Rh4CuZn3 (space group #139) was studied in DFT-r2SCAN, where its ω_p equals 5.37 eV, its rms band velocity at the Fermi level equals 3.91 ×10⁵ m/s, its ρλ equals 8.09 ×10⁻¹⁶ Ω m², its plasma frequency along the direction where it is lowest equals 5.04 eV, its plasma frequency along the direction where it is highest equals 5.52 eV and its ρλ product along the best axis equals 7.27 ×10⁻¹⁶ Ω m². Within DFT-r2SCAN, MgZn5 (space group #191) is found to have an ω_p of 7.32 eV, an rms band velocity at the Fermi level of 10.2 ×10⁵ m/s, a ρλ of 10.3 ×10⁻¹⁶ Ω m², a plasma frequency along the direction where it is lowest of 7.24 eV, a plasma frequency along the direction where it is highest of 7.49 eV and a ρλ product along the best axis of 9.94 ×10⁻¹⁶ Ω m². D022-MgAl3 was studied in DFT-r2SCAN, where its ω_p equals 9.96 eV, its rms band velocity at the Fermi level equals 13.4 ×10⁵ m/s, its ρλ equals 6.84 ×10⁻¹⁶ Ω m², its plasma frequency along the direction where it is lowest equals 9.88 eV, its plasma frequency along the direction where it is highest equals 10.12 eV and its ρλ product along the best axis equals 6.81 ×10⁻¹⁶ Ω m². Within DFT-r2SCAN, SrNi3Ge2 (space group #12) is found to have an ω_p of 3.32 eV, an rms band velocity at the Fermi level of 3.24 ×10⁵ m/s, a ρλ of 15.8 ×10⁻¹⁶ Ω m², a plasma frequency along the direction where it is lowest of 2.26 eV, a plasma frequency along the direction where it is highest of 3.93 eV and a ρλ product along the best axis of 12.0 ×10⁻¹⁶ Ω m². Sc2MgRh2 (space group #71) was studied in DFT-r2SCAN, where its ω_p equals 4.26 eV, its rms band velocity at the Fermi level equals 4.65 ×10⁵ m/s, its ρλ equals 13.4 ×10⁻¹⁶ Ω m², its plasma frequency along the direction where it is lowest equals 3.80 eV, its plasma frequency along the direction where it is highest equals 4.84 eV and its ρλ product along the best axis equals 10.5 ×10⁻¹⁶ Ω m². Within DFT-r2SCAN, Ca2Pd4GeSi (space group #164) is found to have an ω_p of 5.86 eV, an rms band velocity at the Fermi level of 7.23 ×10⁵ m/s, a ρλ of 11.0 ×10⁻¹⁶ Ω m², a plasma frequency along the direction where it is lowest of 3.45 eV, a plasma frequency along the direction where it is highest of 6.75 eV and a ρλ product along the best axis of 8.67 ×10⁻¹⁶ Ω m². Within DFT-r2SCAN, VW6Mo5 (space group #71) is found to have an ω_p of 6.24 eV, an rms band velocity at the Fermi level of 7.30 ×10⁵ m/s, a ρλ of 9.93 ×10⁻¹⁶ Ω m², a plasma frequency along the direction where it is lowest of 5.98 eV, a plasma frequency along the direction where it is highest of 6.45 eV and a ρλ product along the best axis of 9.49 ×10⁻¹⁶ Ω m². SrZnP2 (space group #62) was studied in DFT-r2SCAN, where its ω_p equals 1.01 eV, its rms band velocity at the Fermi level equals 3.53 ×10⁵ m/s, its ρλ equals 257 ×10⁻¹⁶ Ω m², its plasma frequency along the direction where it is lowest equals 0.27 eV, its plasma frequency along the direction where it is highest equals 1.55 eV and its ρλ product along the best axis equals 137 ×10⁻¹⁶ Ω m². Within DFT-r2SCAN, ScRu (space group #74) is found to have an ω_p of 3.85 eV, an rms band velocity at the Fermi level of 4.27 ×10⁵ m/s, a ρλ of 15.2 ×10⁻¹⁶ Ω m², a plasma frequency along the direction where it is lowest of 3.57 eV, a plasma frequency along the direction where it is highest of 4.13 eV and a ρλ product along the best axis of 14.8 ×10⁻¹⁶ Ω m². Sc2Ni3Ga9 (space group C2/c) was studied in DFT-r2SCAN, where its ω_p equals 2.19 eV, its rms band velocity at the Fermi level equals 2.33 ×10⁵ m/s, its ρλ equals 26.3 ×10⁻¹⁶ Ω m², its plasma frequency along the direction where it is lowest equals 2.08 eV, its plasma frequency along the direction where it is highest equals 2.28 eV and its ρλ product along the best axis equals 23.6 ×10⁻¹⁶ Ω m². Pr8C8Cl5 (space group #14) was studied in DFT-r2SCAN, where its ω_p equals 2.94 eV, its rms band velocity at the Fermi level equals 5.53 ×10⁵ m/s, its ρλ equals 33.8 ×10⁻¹⁶ Ω m², its plasma frequency along the direction where it is lowest equals 0.42 eV, its plasma frequency along the direction where it is highest equals 4.54 eV and its ρλ product along the best axis equals 15.1 ×10⁻¹⁶ Ω m². Ta4Ga2CN (space group #164) was studied in DFT-r2SCAN, where its ω_p equals 4.11 eV, its rms band velocity at the Fermi level equals 5.66 ×10⁵ m/s, its ρλ equals 17.5 ×10⁻¹⁶ Ω m², its plasma frequency along the direction where it is lowest equals 1.87 eV, its plasma frequency along the direction where it is highest equals 4.86 eV and its ρλ product along the best axis equals 12.7 ×10⁻¹⁶ Ω m². Within r²SCAN+rVV10, Sn2SbAs (space group R3m) is found to have an ω_p of 5.92 eV, an rms band velocity at the Fermi level of 9.28 ×10⁵ m/s, a ρλ of 14.2 ×10⁻¹⁶ Ω m², a plasma frequency along the direction where it is lowest of 5.30 eV, a plasma frequency along the direction where it is highest of 7.00 eV and a ρλ product along the best axis of 11.3 ×10⁻¹⁶ Ω m². Sr2Ga5Ge (space group Cmcm) was studied in DFT-r2SCAN, where its ω_p equals 2.82 eV, its rms band velocity at the Fermi level equals 4.92 ×10⁵ m/s, its ρλ equals 33.8 ×10⁻¹⁶ Ω m², its plasma frequency along the direction where it is lowest equals 2.51 eV, its plasma frequency along the direction where it is highest equals 3.33 eV and its ρλ product along the best axis equals 25.8 ×10⁻¹⁶ Ω m². Within DFT-r2SCAN, Ca8Rh2Au3 (space group #65) is found to have an ω_p of 2.73 eV, an rms band velocity at the Fermi level of 4.65 ×10⁵ m/s, a ρλ of 31.4 ×10⁻¹⁶ Ω m², a plasma frequency along the direction where it is lowest of 2.34 eV, a plasma frequency along the direction where it is highest of 2.96 eV and a ρλ product along the best axis of 25.9 ×10⁻¹⁶ Ω m². MoNi2Rh6 (space group #12) was studied in DFT-r2SCAN, where its ω_p equals 4.16 eV, its rms band velocity at the Fermi level equals 2.96 ×10⁵ m/s, its ρλ equals 9.27 ×10⁻¹⁶ Ω m², its plasma frequency along the direction where it is lowest equals 3.94 eV, its plasma frequency along the direction where it is highest equals 4.33 eV and its ρλ product along the best axis equals 8.61 ×10⁻¹⁶ Ω m². Cu3SnSeS3 (space group #8) was studied in DFT-r2SCAN, where its ω_p equals 2.89 eV, its rms band velocity at the Fermi level equals 3.58 ×10⁵ m/s, its ρλ equals 22.4 ×10⁻¹⁶ Ω m², its plasma frequency along the direction where it is lowest equals 2.82 eV, its plasma frequency along the direction where it is highest equals 2.97 eV and its ρλ product along the best axis equals 21.4 ×10⁻¹⁶ Ω m². TiMnPt2Ga2 (space group P-3m1) was studied in DFT-r2SCAN, where its ω_p equals 5.46 eV, its rms band velocity at the Fermi level equals 6.66 ×10⁵ m/s, its ρλ equals 11.5 ×10⁻¹⁶ Ω m², its plasma frequency along the direction where it is lowest equals 5.37 eV, its plasma frequency along the direction where it is highest equals 5.64 eV and its ρλ product along the best axis equals 10.4 ×10⁻¹⁶ Ω m². Ca5LaGa6 (space group #65) was studied in DFT-r2SCAN, where its ω_p equals 4.65 eV, its rms band velocity at the Fermi level equals 6.68 ×10⁵ m/s, its ρλ equals 15.9 ×10⁻¹⁶ Ω m², its plasma frequency along the direction where it is lowest equals 4.09 eV, its plasma frequency along the direction where it is highest equals 5.03 eV and its ρλ product along the best axis equals 14.0 ×10⁻¹⁶ Ω m². Within DFT-r2SCAN, RhCuGe (space group #129) is found to have an ω_p of 4.08 eV, an rms band velocity at the Fermi level of 7.97 ×10⁵ m/s, a ρλ of 24.8 ×10⁻¹⁶ Ω m², a plasma frequency along the direction where it is lowest of 3.30 eV, a plasma frequency along the direction where it is highest of 4.42 eV and a ρλ product along the best axis of 21.7 ×10⁻¹⁶ Ω m². La4GeBiS2 (space group #10) was studied in r²SCAN+rVV10, where its ω_p equals 3.05 eV, its rms band velocity at the Fermi level equals 5.82 ×10⁵ m/s, its ρλ equals 31.0 ×10⁻¹⁶ Ω m², its plasma frequency along the direction where it is lowest equals 2.90 eV, its plasma frequency along the direction where it is highest equals 3.15 eV and its ρλ product along the best axis equals 29.3 ×10⁻¹⁶ Ω m². NiPt2Te6 (space group #12) was studied in r²SCAN+rVV10, where its ω_p equals 2.85 eV, its rms band velocity at the Fermi level equals 5.14 ×10⁵ m/s, its ρλ equals 32.6 ×10⁻¹⁶ Ω m², its plasma frequency along the direction where it is lowest equals 2.54 eV, its plasma frequency along the direction where it is highest equals 3.11 eV and its ρλ product along the best axis equals 28.9 ×10⁻¹⁶ Ω m². Rh2CrAl (space group #225) was studied in DFT-r2SCAN, where its ω_p equals 2.22 eV, its rms band velocity at the Fermi level equals 1.64 ×10⁵ m/s and its ρλ equals 18.1 ×10⁻¹⁶ Ω m². YPdAuSi2 (space group I-4m2) was studied in DFT-r2SCAN, where its ω_p equals 5.52 eV, its rms band velocity at the Fermi level equals 8.42 ×10⁵ m/s, its ρλ equals 13.9 ×10⁻¹⁶ Ω m², its plasma frequency along the direction where it is lowest equals 5.00 eV, its plasma frequency along the direction where it is highest equals 6.42 eV and its ρλ product along the best axis equals 10.5 ×10⁻¹⁶ Ω m². Within DFT-r2SCAN, IrPdSn2 (space group #26) is found to have an ω_p of 4.18 eV, an rms band velocity at the Fermi level of 7.14 ×10⁵ m/s, a ρλ of 21.2 ×10⁻¹⁶ Ω m², a plasma frequency along the direction where it is lowest of 3.28 eV, a plasma frequency along the direction where it is highest of 5.14 eV and a ρλ product along the best axis of 15.3 ×10⁻¹⁶ Ω m². La4SeS3 (space group #65) was studied in r²SCAN+rVV10, where its ω_p equals 4.05 eV, its rms band velocity at the Fermi level equals 5.33 ×10⁵ m/s, its ρλ equals 17.4 ×10⁻¹⁶ Ω m², its plasma frequency along the direction where it is lowest equals 3.56 eV, its plasma frequency along the direction where it is highest equals 4.46 eV and its ρλ product along the best axis equals 15.2 ×10⁻¹⁶ Ω m². Y2Rh2Zn (space group #15) was studied in DFT-r2SCAN, where its ω_p equals 2.90 eV, its rms band velocity at the Fermi level equals 3.51 ×10⁵ m/s, its ρλ equals 22.1 ×10⁻¹⁶ Ω m², its plasma frequency along the direction where it is lowest equals 2.74 eV, its plasma frequency along the direction where it is highest equals 3.19 eV and its ρλ product along the best axis equals 18.5 ×10⁻¹⁶ Ω m². Cr7Mn (space group #166) was studied in DFT-r2SCAN, where its ω_p equals 2.53 eV, its rms band velocity at the Fermi level equals 3.30 ×10⁵ m/s, its ρλ equals 26.8 ×10⁻¹⁶ Ω m², its plasma frequency along the direction where it is lowest equals 2.51 eV, its plasma frequency along the direction where it is highest equals 2.54 eV and its ρλ product along the best axis equals 26.7 ×10⁻¹⁶ Ω m². Within DFT-r2SCAN, In5Ga4Sn2 (space group #12) is found to have an ω_p of 6.15 eV, an rms band velocity at the Fermi level of 9.59 ×10⁵ m/s, a ρλ of 13.5 ×10⁻¹⁶ Ω m², a plasma frequency along the direction where it is lowest of 4.71 eV, a plasma frequency along the direction where it is highest of 6.81 eV and a ρλ product along the best axis of 11.1 ×10⁻¹⁶ Ω m². Within DFT-r2SCAN, Ba8AuZn2 (space group #12) is found to have an ω_p of 1.78 eV, an rms band velocity at the Fermi level of 2.28 ×10⁵ m/s, a ρλ of 38.0 ×10⁻¹⁶ Ω m², a plasma frequency along the direction where it is lowest of 1.45 eV, a plasma frequency along the direction where it is highest of 2.06 eV and a ρλ product along the best axis of 29.4 ×10⁻¹⁶ Ω m². Sc2RhSn (space group P4/mmm) was studied in DFT-r2SCAN, where its ω_p equals 4.02 eV, its rms band velocity at the Fermi level equals 4.94 ×10⁵ m/s, its ρλ equals 16.1 ×10⁻¹⁶ Ω m², its plasma frequency along the direction where it is lowest equals 3.86 eV, its plasma frequency along the direction where it is highest equals 4.31 eV and its ρλ product along the best axis equals 14.5 ×10⁻¹⁶ Ω m². Sr2NiCuAl4 (space group #38) was studied in DFT-r2SCAN, where its ω_p equals 4.23 eV, its rms band velocity at the Fermi level equals 5.65 ×10⁵ m/s, its ρλ equals 16.6 ×10⁻¹⁶ Ω m², its plasma frequency along the direction where it is lowest equals 3.47 eV, its plasma frequency along the direction where it is highest equals 4.66 eV and its ρλ product along the best axis equals 14.5 ×10⁻¹⁶ Ω m².